First-principles data

When Ti₂Pd₃Au₆ [C2/m, #12] is calculated with DFT-r2SCAN, the average Bader charge of Ti is 1.62 e, the average Bader charge of Pd is -0.21 e and the average Bader charge of Au is -0.44 e.

We ran DFT-r2SCAN on LaCoAg [Pmma, #51] and found that its maximum local spin magnetic moment μ_spin within a sphere is 1.61 μB.

When LiMg₁₄MnO₁₆ [Pmmm, #47] is calculated with r²SCAN+U, the computed band-gap energy is 0.8 eV.

When GaSiP₃ [Pnma, #62] is calculated with DFT-r2SCAN, the C44 is 55.3 GPa, the C55 is 64.3 GPa and the C66 is 54.0 GPa.

We ran r²SCAN+rVV10 on VOF₃ [P2₁/c, #14] and found that its electron effective mass along b is 4.4 m0 and its m_e* at 2° from a is 16 m0.

When KLiPaCl₆ [P3̄1c, #163] is calculated with r²SCAN+rVV10, the shortest Li–Cl bond length is 2.58 angstrom, the shortest Pa–Cl bond length is 2.65 angstrom and the shortest K–Cl bond length is 3.08 angstrom.

We ran r²SCAN+rVV10 on C₁₈H₁₆ClN₃O₂ [P1̄, #2] and found that its energy separation between the two highest valence bands is 0.32 eV.

We ran r²SCAN+U+rVV10 shifted to the HSE06 gap on HgVCl2 [P-3m1] and found that its computed onset energy in excess of the band gap E_g is 0.50 eV, its E_onset (direct absorption, α = 10/μm) is 2.60 eV, its direct absorption coefficient at 589 nm is 0.00 per μm and its η_max of an ideal 0.5 μm thick solar cell (direct transitions only) is 9.1 %.